r²SCAN run on aluminium antimonide finished: net magnetic moment μ = 0.00 μB per atom
HSE06 run on CuTaO3 in R-3c, temperature: 300 finished: lattice thermal conductivity along the c axis at 300 K (BTE, HSE06) = 6.25 W m⁻¹ K⁻¹
r2SCAN+U run on AlCrO2(OH)2 in Pm finished: net magnetic moment μ = 0.00 μB per atom
r2SCAN+U run on MgNiMnF6 in P4_2nm finished: computed band gap = 3.70 eV
r²SCAN run on LuTh2H6 in I4/mmm finished: mean atomic volume = 12.6 Å³/atom
r²SCAN run on CaPb2TeO6 in P-3 finished: shear modulus = 13 GPa, tensile modulus = 34 GPa
the Boltzmann equation for a metal (r2SCAN, scaled by Ziman's formula, with PBEsol's spin-orbit correction) run on Sc2IrAl in Fm-3m, spin-orbit: if heavy finished: electrical resistivity due to phonon scattering at 77 K in the Ziman approximation, using r2SCAN with any correction for spin-orbit interaction = 8.86 uOhm cm
HSE06 run on CdZnSb2 in Pca2_1 finished: computed min. direct gap = 0.94 eV
r2SCAN+rVV10 run on Ag2SiS3 in Imm2 finished: mean atomic volume = 20.7 Å³/atom
the Boltzmann equation for a metal (r2SCAN, scaled by Ziman's formula, with PBEsol's spin-orbit correction) run on fluorite-type PtSn2 in Fm-3m, spin-orbit: if heavy finished: electrical resistivity due to phonon scattering at 77 K in the Ziman approximation, using r2SCAN with any correction for spin-orbit interaction = 3.02 uOhm cm
r2SCAN+rVV10 run on Cs3Rb6Tl3Re12Te29Se in R3 finished: mean atomic volume = 36.0 Å³/atom
r²SCAN run on MoOs4B5 in P-6m2 finished: shear modulus = 214 GPa, tensile modulus = 534 GPa
Boltzmann equation in PET-MAD, on a structure that the potential relaxed and DFT didn't run on Mg4Sn3O10 in P-1, temperature: 300 finished: average phonon thermal conductivity at 300 K from Boltzmann transport with an ML potential = 7.31 W m⁻¹ K⁻¹, phonon thermal conductivity in the direction of highest conductivity at 300 K from Boltzmann transport calculations with an ML potential = 8.02 W m⁻¹ K⁻¹, MLIP-BTE phonon thermal conductivity at 300 K, minimised over all directions = 6.64 W m⁻¹ K⁻¹, κL,max/κL,min at 300 K (MLIP, BTE) = 1.21, average isotopically pure lattice thermal conductivity at 300 K (BTE, machine-learning potential) = 7.46 W m⁻¹ K⁻¹, MLIP-BTE average phonon linewidth normalized by frequency at 300 K = 1.40 %
DD-r2SCANH with spin-orbit coupling run on YGaSe3 in R3m finished: difference between the lowest direct and fundamental band gaps (E_dir − Eg) in DD-r2SCANH = 0.00 eV
r²SCAN run on V3ZnB8 in P6/mmm finished: formation energy = -0.48 eV atom⁻¹
r2SCAN, with independent particles run on LiPt2Sn3 in P6_3/mmc finished: extinction coefficient k of the film at 193 nm = 2.21, Re(ñ) of the film at 193 nm = 1.33, thickness giving an optical density (OD) of 3 at a wavelength of 193 nm = 50 nm
r²SCAN run on palladium(II) diphosphate in C2/c finished: formation energy = -1.64 eV atom⁻¹
r²SCAN run on MgGaAlSiN4 in I-4, (102) surface finished: surface energy σ = 2.32 J m⁻²
an independent-particle absorption spectrum (r2SCAN+D4, shifted to HSE06's gap) run on Ga4Ge3SiSe4 in R-3m finished: computed optical absorption edge minus bandgap = 0.16 eV, birefringence Δn at 589 nm = 0.013, optical constant n at 589 nm = 3.26
r²SCAN run on Hg2TaNbH2S4 in P3m1 finished: r2SCAN electron-phonon coupling constant λ at a doping of 0.05 electrons per atom = 1.05, r2SCAN logarithmically averaged phonon energy ħω_log with 0.05 added electrons per atom = 13.1 meV, Tc (anisotropic, r2SCAN, 0.05 e⁻/atom doping) = 19.1 K, r2SCAN superconducting transition temperature at a doping of 0.05 electrons per atom = 11.2 K
r2SCAN+D4 run on NbGaSi in Cmcm finished: theoretical density = 6.92 g cm⁻³, decomposition energy (negative if stable) = -2 meV per atom, DOS at the Fermi level = 0.22 per eV per atom
PBEsol run on Li7MgCu4Ge4 in P-43m finished: formation energy = -0.32 eV atom⁻¹
r²SCAN run on CaCuNiO4 in Pnma finished: formation energy = -1.56 eV atom⁻¹
HSE06 run on wurtzite CdSe in P63mc, wavelength: 248 finished: refractive index n at 248 nm from the HSE06 band structure = 2.73, birefringence at 248 nm from the HSE06 band structure = 0.301